DFT results

## amorphous HfO2 with 6.7 OH per nm², (cyclopentadienyl)indium adsorbed on a full inhibitor layer of (dimethylamino)trimethylsilane (bound by SiMe3(NMe2) + H* → SiC3H9* + C2H7N; 2.5 per nm²), less one molecule per cell,, 1.19 nm² cell
transition-state theory on HSE06-D3(BJ)//r2SCAN+rVV10 results
remark: not checked against measurements; one patch of a glass that a learned potential made; with estimated vibrations
activation energy for molecular desorption from the Arrhenius equation at 250 °C: 0.80 eV
log10[k$_{des}$,mol (s⁻¹)] at 150 °C: 6.5
log10[k$_{des}$,mol (s⁻¹)] at 250 °C: 8.4
log10[k$_{des}$,mol (s⁻¹)] at 350 °C: 9.6

## W(110) (clean surface), MoOCl4 adsorbed on a full inhibitor layer of aniline (bound by aniline → C6H6N* + ½ H2; 2.7 per nm²), 1.48 nm² periodic slab model
transition-state theory on optB88-vdW//r2SCAN+rVV10 results
remark: not checked against measurements; the inhibitors move aside, over an unknown barrier; with estimated vibrations
activation energy for molecular desorption from the Arrhenius equation at 400 °C: 2.90 eV
log10[k$_{des}$,mol (s⁻¹)] at 250 °C: -10.0
log10[k$_{des}$,mol (s⁻¹)] at 400 °C: -3.7
log10[k$_{des}$,mol (s⁻¹)] at 550 °C: 0.2

## amorphous SiO2 with 4.1 OH per nm², bis(ethylcyclopentadienyl)ruthenium adsorbed on a full inhibitor layer of phenylphosphonic acid (bound by PhPO3H2 + OH* → PC6H6O3* + H2O; 3.4 per nm²), 1.45 nm² cell
transition-state theory on optB88-vdW//r2SCAN+rVV10 results
remark: not checked against measurements; one patch of a glass that a learned potential made; the slab has a lower form; with estimated vibrations
activation energy for molecular desorption from the Arrhenius equation at 250 °C: 0.76 eV
log10[k$_{des}$,mol (s⁻¹)] at 150 °C: 9.1
log10[k$_{des}$,mol (s⁻¹)] at 250 °C: 10.9
log10[k$_{des}$,mol (s⁻¹)] at 350 °C: 12.1

## clean TiN (100) facet, tricarbonyl(trimethylenemethane)ruthenium adsorbed on a full inhibitor layer of pentanenitrile (bound by BuCN → C5H8N* + ½ H2; 2.8 per nm²), less one molecule per cell,, 1.78 nm² periodic slab model
transition-state theory on optB88-vdW//r2SCAN+rVV10 results
remark: not checked against measurements; with estimated vibrations
activation energy for molecular desorption from the Arrhenius equation at 250 °C: 1.27 eV
log10[k$_{des}$,mol (s⁻¹)] at 150 °C: 4.6
log10[k$_{des}$,mol (s⁻¹)] at 250 °C: 7.5
log10[k$_{des}$,mol (s⁻¹)] at 350 °C: 9.4

## Ru(0001) (clean surface), tris(acetylacetonato)ruthenium adsorbed on a full inhibitor layer of (dimethylamino)trimethylsilane (bound by SiMe3(NMe2) → SiC5H14N* + ½ H2; 1.9 per nm²), 1.57 nm² periodic slab model
transition-state theory on r2SCAN+rVV10 results
remark: not checked against measurements; with estimated vibrations
activation energy for molecular desorption from the Arrhenius equation at 250 °C: 0.80 eV
lg(A/s⁻¹) for desorption of the undissociated molecule, T = 250 °C: 19.6
log10[k$_{des}$,mol (s⁻¹)] at 150 °C: 10.1
log10[k$_{des}$,mol (s⁻¹)] at 250 °C: 11.9

## Cu(111) (clean surface), HfCl4 adsorbed on a full inhibitor layer of phenylphosphonic acid (bound by PhPO3H2 → PC6H6O3* + ½ H2; 4.7 per nm²), less one molecule per cell,, 1.48 nm² periodic slab model
transition-state theory on r2SCAN+rVV10 results
remark: not checked against measurements; it binds more strongly between the inhibitors; with estimated vibrations
activation energy for molecular desorption from the Arrhenius equation at 250 °C: 0.51 eV
lg(A/s⁻¹) for desorption of the undissociated molecule, T = 250 °C: 16.5
log10[k$_{des}$,mol (s⁻¹)] at 150 °C: 10.4
log10[k$_{des}$,mol (s⁻¹)] at 250 °C: 11.6
log10[k$_{des}$,mol (s⁻¹)] at 350 °C: 12.4